{"compound": "LiAg intermetallic", "space_group": "P63/mmc", "system": "(10-10) surface plane, film thickness 12.7 Å", "method": "PBE", "mean nearest-neighbour distance [angstrom]": 2.729, "distance between the top and bottom atomic planes of the slab [angstrom]": 12.29, "shortest nearest-neighbor distance [angstrom]": 2.610}
{"compound": "ordered In0.5Al0.5As0.5Sb0.5", "space_group": "R3m", "system": "point defect V(Al)^×, supercell of 28 atoms", "method": "PBEsol", "average nearest-neighbor outward relaxation at the defect site [angstrom]": -0.182, "maximum atomic displacement in the host lattice [angstrom]": 0.474}
{"compound": "w-boron nitride (10-10) surface", "system": "film thickness 8.9 Å", "method": "PBE", "surface energy γ [J/m²]": 1.94}
{"compound": "Be3MgO4", "space_group": "I-42m", "system": "Cu substituting for Mg, 1 in 8", "method": "r2SCAN", "a [angstrom]": 4.041, "cell parameter along the c axis [angstrom]": 7.760, "average distance from the impurity site to the 4 nearest atoms [angstrom]": 1.914, "volumetric strain based on volume per atom [%]": -0.091}
{"compound": "niobium cadmium antimonide Nb2Cd3Sb4", "space_group": "P-43m", "method": "r2SCAN", "electronic density of states near the Fermi level (within about 0.4 eV) [states/eV per atom]": 0.673}
{"compound": "NiCu2 intermetallic", "space_group": "I4/mmm", "system": "(001) surface plane, film thickness 10.6 Å", "method": "PBE", "remark": "doubtful: it includes the strain energy of another functional's geometry", "surface energy γ [J/m²]": 1.46}
{"compound": "InAlNSb (11-20) surface", "space_group": "P3m1", "system": "film thickness 5.8 Å", "method": "PBEsol", "mean nearest-neighbour distance [angstrom]": 2.100, "distance between the top and bottom atomic planes of the slab [angstrom]": 4.957, "shortest nearest-neighbor distance [angstrom]": 1.797}
{"compound": "cooperite (platinous sulfide)", "system": "(101) surface plane, film thickness 9.0 Å", "method": "HSE06", "E_vac − E_VBM [eV]": 6.11}
{"compound": "hafnium tungsten silicide Hf3WSi8", "space_group": "Amm2", "system": "point defect Ta(Hf) (site 2 of 2), 1 out of 12", "method": "PBEsol", "remark": "doubtful: the cells may differ in a second way, such as a distortion that only some of them made, so their differences needn't come from the stated change", "substitutional energy [eV]": 0.72}
{"compound": "potassium silver tantalum sulfide K2AgTaS4", "space_group": "Fddd", "system": "(010) surface plane, film thickness 6.8 Å", "method": "LAK", "remark": "doubtful: it includes the strain energy of another functional's geometry", "surface energy γ [J/m²]": 0.21}
{"compound": "H2Mg2SiO5", "space_group": "Cm", "system": "neutral H vacancy (site 1 of 2), 40-atom cell", "method": "LDA", "remark": "doubtful: a label or description may not fit the structure that was computed", "calculated widest band gap in the vicinity of the Fermi level [eV]": 4.287, "calculated electronic gap between occupied and empty levels [eV]": 0.000}
{"compound": "In2GaAsSb2", "space_group": "Imm2", "system": "(010) surface, 13.5 Å film", "method": "revPBE+D3", "EA [eV]": 4.19}
{"compound": "Sr2MgB2O6 (100) surface", "space_group": "C2/m", "system": "film thickness 11.8 Å", "method": "r2SCAN", "E_vac − E_VBM [eV]": 4.59}
{"compound": "1T-platinum(IV) selenide", "system": "point defect Cl(Se), 1 out of 18", "method": "LDA", "remark": "doubtful: it includes the strain energy of another functional's geometry", "substitutional energy [eV]": 0.23}
{"compound": "scandium niobium sulfide ScNbS4", "space_group": "P2/m", "system": "nanosheet, number of layers: 2", "method": "PBE+D3(BJ)", "work function φ [eV]": 6.11}
{"compound": "ordered Hf0.75Zr0.25N (100) surface", "space_group": "Imm2", "system": "film thickness 4.7 Å", "method": "r2SCAN+rVV10", "electronic density of states near the Fermi level (within about 0.2 eV) [states/eV per atom]": 0.625}